Calculated properties

Within r2SCAN+rVV10//rev-vdW-DF2, *Si3H8 decomposition to *SiH3SiH2 + *SiH3 over the Si-terminated (10-12) facet of TaSi2 already covered by 15.7 F adatoms per nm² (1.53 nm² cell) (remark: the same calculation in rev-vdW-DF2 missed its lab check on clean surfaces' barriers; the layer has a lower arrangement that the search missed; the surface itself rearranges; counts from the reactant's rearranged layer; the search may have missed a lower arrangement of the layer; may include a further rebuilding of the surface; no saddle, and the path may rise further) is found to have an energy of the highest point on the proposed path relative to the gas-phase reactant of 2.36 eV.